Task: estimate the HSE12s result for HfP$_{2}$O$_{6}$Cl$_{2}$ (P$\bar{3}$m1, #164).
Answer: computed band gap 6.29 eV

Task: estimate the r2SCAN+D3(BJ) result for a sheet of Zr3TaSe8 (R-3m) (2 layers).
Answer: mean distance to the nearest neighbour 2.635 Å, height between the outermost atoms 9.588 Å and mean spacing of the layers 6.365 Å